The reaction Ta-N + HBr → Ta-Br + H-N of one molecule with one Ta-N bond in a-Ta3N5 (at one 2.18 Å bond picked as typical, with the attacked Ta bonded to 6 N, and the leaving N to 3 Ta at angles of 92° and 95° to the bond) was studied in rev-vdW-DF2 on r2SCAN+rVV10 geometries (remark: the same calculation in r2SCAN+rVV10 missed its lab check on reaction energies; a learned potential made the glass; other bonds change too; the search is unsure in glasses with a metal; the molecule falls apart with no barrier; the attacked bond doesn't fully break; the energy may include a settling of the glass), where its energy change on reaction, starting from the free gas and the gas-free glass (negative when favoured) equals 1.97 eV. A Cl atom (bonded to Si of the surface) of the adsorbed product of the step SiCl3* → SiCl2* + Cl* (earlier: Si2Cl6 dissociates at its bond to SiCl3; SiCl3 = trichlorosilyl) on bare β-Si3N4(0001) (coverage 0.67 per nm²) was studied in r2SCAN+rVV10 (remark: the surface is metastable, as it has a lower form; the product may have lower forms), where its bond length between adsorbate Cl and surface Si equals 2.04 Å and its perpendicular height above the outermost heavy atom of the adsorbate-free substrate equals 1.6 Å. Within LAK on r2SCAN geometries, InAlP2 (space group P-4m2) with 12.5% of the In atoms replaced by Si (1.4×10²¹ cm⁻³) (ordered alloy, periodic array of neutral dopants, at the undoped r2SCAN lattice, no spin-orbit coupling) (remark: not checked against measurements) is found to have a host-core-aligned shift of the valence band maximum (VBM) with doping of -0.081 eV, a Bloch spectral weight of the VB edge of 90 %, a VBM weight on Si of 0.4 %, an E_C(doped) − E_C(undoped) with the host cores aligned of -0.170 eV, a Bloch character retained by the conduction band edge of 90 % and a proportion of the CBM wavefunction residing on Si of 9.0 %. near-interface B_Si in the HfO2/Si(001) system (3.1 Å into the Si from interface 1, the upper (001) face of Si against HfO2) was studied in TASK (remark: one site in one model; shallow levels aren't counted), where its single stable charge state over the full range of E_F in the Si gap equals -1 e. The reaction O-H* + Hf(MeCp)2Me(OMe) → O-Hf(MeCp)2Me* + MeOH (first ligand exchange) on hydroxylated monoclinic HfO2(-111) with 2.3×10¹⁴ cm⁻² terminal and 2.3×10¹⁴ cm⁻² bridging OH groups (1.31 nm² cell) was studied in rev-vdW-DF2//r2SCAN+rVV10 (remark: r2SCAN+rVV10 missed its lab check on barriers; a lower path may exist), where its E_a, largest rise from a local minimum to a saddle point equals 0.49 eV, its apparent barrier referenced to separated reactants equals -0.59 eV and its reverse activation barrier, largest minimum-to-saddle rise equals 0.28 eV. Within harmonic transition-state theory on r2SCAN+rVV10//rev-vdW-DF2, the reaction Ru(acac)3* → Ru(acac)2* + acac* on Ru(0001) precovered with 5.0 O per nm² (1.59 nm² cell, acac: acetylacetonate) (remark: the same calculation in rev-vdW-DF2 missed its lab check on clean surfaces' barriers; the barrier may be far too high, as the path may not begin at the reactant's lowest pose; any barrier to entering the layer is left out; DFT didn't follow the whole path; may be too fast, as any rise to the separated fragments isn't counted) is found to have a log10 of the unblocked reaction probability per gas-surface encounter at 300 °C (no blocking by the layer) of 0.0. Within r2SCAN ΔSCF on HSE06 geometries, an added As atom (bonded to 2 O at 1.77 Å and 1 Si at 2.45 Å; 1.5 Å into the amorphous SiO2 from the interface) at a Si dangling bond (backed by two O and one Si) with As in place of the Si (charge 0; 1.5 Å into the amorphous SiO2 from the interface) in a stack of SiO2-on-silicon system with (110) substrate orientation (remark: atoms' shifts narrowly missed their lab check; one small model of the interface) is found to have a difference of the As 3d binding energy from that of gaseous AsH3 (the solid's counted from the valence band maximum of Si, and the gas's from the vacuum level) of -6.07 eV. S on O's site in HfZrO4 (Pc) (polar orthorhombic phase, Hf and Zr in alternate (001) planes, charge +1, spin 1/2, on the O site with 2 Hf and 1 Zr at a mean 2.11 Å, about C1 symmetry, nucleus: Hf with 6 O at 2.03 to 2.25 Å and 1 S at 2.37 Å, 2.37 Å from the atom with the most spin) was studied in PBEsol on HSE06 geometries (remark: this charge is never the stable one; the isotropic part lacks core polarization), where its isotropic component of the ¹⁷⁷Hf hyperfine tensor equals -10.8 MHz and its axial part (A∥ − A_iso)/2 of the ¹⁷⁷Hf hyperfine tensor equals -0.52 MHz. oxygen at the coincidence-lattice interface of molybdenum (110) with the (0001) face of β-phase Si3N4 (one solute atom per 1.05 nm², matched at 15:2 surface cells, rotated by 19.5°, Si3N4 strained by 3.6% and 1.5%) was studied in r2SCAN meta-GGA (remark: this method missed its lab check; an idealized interface, with no sites tried inside the Si3N4; a lower structure may exist; the fracture surfaces are metastable; the parted face has a broken bond, near which the guest sits; includes a transfer of charge that parted faces wouldn't have), where its Rice-Wang change in work of separation per solute atom, solute on the Si3N4 fracture surface (negative if embrittling) equals 1.21 eV and its ΔW_sep (solute on the Si3N4 fracture surface) equals 0.18 J/m^2. Within RPBE//r2SCAN+rVV10, the reaction O-W(NtBu)2(NMe2)* + NH2 → O-W(NtBu)2(NMeCH2)* + NH3 (hydrogen abstraction by a radical; following O-H* + W(NtBu)2(NMe2)2 → O-W(NtBu)2(NMe2)* + HNMe2; the grafted W is bonded to one O of the surface) on α-cristobalite SiO2(101) with 4.9 single silanols per nm² (1.63 nm² cell) (remark: not checked against measurements; depends by tenths of an eV on whether the radical is hydrogen-bonded; depends on whether the radical takes a hydrogen bond) is found to have an energy barrier relative to the adsorbed reactants of -0.06 eV, an E(TS) − E(separated reactants) of 0.01 eV, a backward activation energy from the adsorbed product complex of 0.80 eV and an overall activation energy (maximum energy increase from any state to any later state, including desorption) of 0.07 eV. the gas-phase ion-pair formation e⁻ + Ti(NMe2)2 → Ti(NMe2)⁻ + NMe2⁺ (rearranged) + e⁻ was studied in CCSD(T)//ωB97X-D3(BJ) (remark: not checked against measurements), where its 0 K thermochemical threshold energy equals 8.67 eV. Within r2SCAN on HSE06 geometries, Al on Ga's site next to Zn on Ga's site in wurtzite GaN (P63mc) (charge 0, spin 1/2, about C1 symmetry, nucleus: N with 3 Ga at 1.91 to 1.95 Å and 1 Zn at 1.98 Å, 3.34 Å from the atom with the most spin) is found to have a Voronoi atomic spin population ρ of 0.051 electrons. Sb at the symmetric Σ7 [-111] tilt grain boundary on the (321) plane in bcc Mo (one solute atom per 0.93 nm²) was studied in r2SCAN meta-GGA (remark: not checked against measurements), where its solute segregation energy at the fracture surface, lowest-energy site of both surfaces, relative to a substitutional site in bulk Mo (negative means attraction to the surface) equals -3.40 eV. Within r2SCAN+rVV10, a near-interface O dangling bond bonded to two Hf for a-HfO2 on 1L-WSe2 (1.2 Å into the amorphous HfO2 from interface 2, total charge 0, reaction: O-H + H′2 → O-H′ + HH′) (remark: one path at one site in one model; an end point may not be fully relaxed; more than one step, with one saddle converged; only H's modes are counted; not checked against measurements) is found to have a vibrational zero-point term in the forward activation barrier for ¹H of -0.125 eV, a ZPE(TS) − ZPE(initial state), D isotope of -0.088 eV, a ZPE correction to the reverse activation energy (H) of -0.124 eV, a zero-point contribution to the barrier of the back reaction with deuterium of -0.088 eV, a zero-point energy contribution to ΔE of reaction, with hydrogen of 0.000 eV and a zero-point energy correction to the reaction energy, with deuterium of 0.000 eV. Within r2SCAN + T-matrix and Boltzmann transport, Zn incorporated on the Si sublattice in 4H-SiC (4H polytype, hexagonal (h) Si site, charge -1, 1 unpaired electron, no free-carrier scattering, 1e20 defects/cm³) (remark: this method missed its lab check on dopants that give free carriers; the defect's scattering is probably a little low; leaves out scattering by the defect's spin or reorientation; rough, as its electronic state depends on the k-points) is found to have an average phonon-defect relaxation rate 1/τ at 2 THz, force-constant change only of 0.27 ns⁻¹, an average phonon-defect relaxation rate 1/τ at 3 THz, force-constant change only of 1.4 ns⁻¹, an average phonon-defect relaxation rate 1/τ at 4 THz, force-constant change only of 4.6 ns⁻¹, an average phonon-defect relaxation rate 1/τ at 6 THz, force-constant change only of 36 ns⁻¹, an average phonon-defect relaxation rate 1/τ at 8 THz, force-constant change only of 150 ns⁻¹ and an average phonon-defect relaxation rate 1/τ at 12 THz, force-constant change only of 98 ns⁻¹. Within r2SCAN ΔSCF, the Te–Mg complex (Te(As)–Mg(Ga)) in zinc blende GaAs (F-43m) (charge 0, atom: As with 3 Ga at 2.42 to 2.43 Å and 1 Mg at 2.51 Å, 2.5 Å from the defect) (remark: such values missed their lab check; one k-point can split like atoms by about 0.3 eV) is found to have a ΔBE(As 3d) vs. defect-free bulk of -0.44 eV, an initial-state contribution to the As 3d core-level shift relative to the perfect crystal of -0.53 eV and a core-hole screening component of the arsenic 3d XPS chemical shift vs. the defect-free crystal of 0.09 eV.